Calculations on the (100) surface of AlIn$_2$P$_3$ (space group I-4m2) (4.1 Å film) with DFT-PBEsol yield a calculated E$_g$ of 1.74 eV.